DFT results

| crystal | case | theory | remark | thermochemical threshold Eth(0 K) [eV] |
|---|---|---|---|---|
| gas-phase dissociative ionization e⁻ + InMe2(NH2) → InMe2 + NH2⁺ + 2 e⁻ | - | r2SCAN-D4//ωB97X-D3(BJ) | not checked against measurements | 14.13 |
| gas-phase dissociative electron attachment e⁻ + GeCl3(NEtMe) → GeCl2(NEtMe)⁻ + Cl | - | PBE0-D3(BJ)//ωB97X-D3(BJ) | not checked against measurements | 0.81 |
| reaction OsOCl4(g) + e⁻ → OsOCl3⁺(g) + Cl⁻(g) + e⁻ | - | r2SCAN-D4//ωB97X-D3(BJ) | not checked against measurements | 7.80 |
| the gas-phase dissociative ionization e⁻ + Mo(NtBu)Me2 → MoMe2⁺ + NtBu + 2 e⁻ | - | B2GP-PLYP-D3(BJ)//ωB97X-D3(BJ) | not checked against measurements | 12.18 |
| dissociative electron ionisation of isolated N(OH) (products: N⁺, OH, 2 e⁻) | - | CCSD(T)//ωB97X-D3(BJ) | not checked against measurements | 17.42 |
| the gas-phase dissociative electron attachment e⁻ + WCp(CO)2 → W(CO)2 + Cp⁻ | - | PBE0-D3(BJ)//ωB97X-D3(BJ) | not checked against measurements; a ground state's spin is unsure | 3.10 |
| the gas-phase dissociative ionization e⁻ + AsOCl → AsCl⁺ + O + 2 e⁻ | - | PBE0-D3(BJ)//ωB97X-D3(BJ) | not checked against measurements | 13.98 |
| gas-phase ion-pair formation e⁻ + TiCl3(NEtMe) → TiCl3⁻ + NEtMe⁺ (rearranged) + e⁻ | - | B2GP-PLYP-D3(BJ)//ωB97X-D3(BJ) | not checked against measurements | 6.58 |
| gas-phase dissociative electron attachment e⁻ + Hdmae → NMe2 + CH2CH2OH⁻ | parent molecule: 2-dimethylaminoethanol | B2GP-PLYP-D3(BJ)//ωB97X-D3(BJ) | not checked against measurements | 2.75 |
| dissociative electron attachment to gas-phase SiF2I yielding F⁻ and SiFI | - | r2SCAN-D4//ωB97X-D3(BJ) | not checked against measurements | 1.62 |
| gas-phase dissociative electron attachment e⁻ + Ta(NtBu)(NEt2)3 → Ta(NtBu)(NEt2)2 + NEt2⁻ | - | ωB97M-V//ωB97X-D3(BJ) | not checked against measurements | 3.32 |
| gas-phase dissociative ionization e⁻ + MoCl(OEt) → Mo(OEt) + Cl⁺ + 2 e⁻ | - | r2SCAN-D4//ωB97X-D3(BJ) | not checked against measurements | 17.35 |
| process SnCl3I(g) + e⁻ → SnCl3(g) + I⁺(g) + 2e⁻ | - | B2GP-PLYP-D3(BJ)//ωB97X-D3(BJ) | not checked against measurements | 12.72 |
| gas-phase dissociative ionization e⁻ + Ir(EtCp) → Ir⁺ + EtCp + 2 e⁻ | - | CCSD(T)//ωB97X-D3(BJ) | not checked against measurements; a large triples correction; includes a large, rough spin-orbit shift; a ground state's spin is unsure | 11.77 |
| gas-phase ion-pair formation e⁻ + GeHMeCl → GeMeCl⁺ + H⁻ + e⁻ | - | ωB97M-V//ωB97X-D3(BJ) | not checked against measurements | 9.79 |
| the gas-phase dissociative electron attachment e⁻ + HfCl2(NH3) → HfCl2⁻ + NH3 | - | PBE0-D3(BJ)//ωB97X-D3(BJ) | not checked against measurements | -0.40 |
| gas-phase ion-pair formation e⁻ + Hf(NH2)2(NMe2) → Hf(NH2)2⁺ + NMe2⁻ + e⁻ | - | r2SCAN-D4//ωB97X-D3(BJ) | not checked against measurements | 9.59 |
| reaction VF4(g) + e⁻ → VF3⁺(g) + F⁻(g) + e⁻ | - | CCSD(T)//ωB97X-D3(BJ) | not checked against measurements; some of this molecule's thresholds have a large triples correction; a structure keeps a stray imaginary mode | 11.45 |
| gas-phase dissociative ionization e⁻ + hfac → CF3C(O)CHCO⁺ + CF3 + 2 e⁻ | parent molecule: the neutral radical of the hexafluoroacetylacetonato ligand | r2SCAN-D4//ωB97X-D3(BJ) | not checked against measurements | 11.02 |
| gas-phase dissociative ionization e⁻ + Zn(NEtMe)2 → Zn(NEtMe) + NEtMe⁺ (rearranged) + 2 e⁻ | - | B2GP-PLYP-D3(BJ)//ωB97X-D3(BJ) | not checked against measurements | 8.24 |
| gas-phase dissociative ionization e⁻ + Si(OMe)3(OAc) → Si(OMe)3 + OAc⁺ (rearranged) + 2 e⁻ | - | PBE0-D3(BJ)//ωB97X-D3(BJ) | not checked against measurements | 12.97 |
| gas-phase dissociative electron attachment e⁻ + W(OMe)3 → W(OMe)2⁻ + OCH3 | - | B2GP-PLYP-D3(BJ)//ωB97X-D3(BJ) | not checked against measurements | 3.79 |
| the gas-phase dissociative electron attachment e⁻ + SiF3(NH3) → SiF2(NH3)⁻ (as loosely held pieces) + F | - | B2GP-PLYP-D3(BJ)//ωB97X-D3(BJ) | not checked against measurements | 4.40 |
| gas-phase negative ion formation via e⁻ + AlH2F → AlH2⁻ + F | - | CCSD(T)//ωB97X-D3(BJ) | not checked against measurements | 5.73 |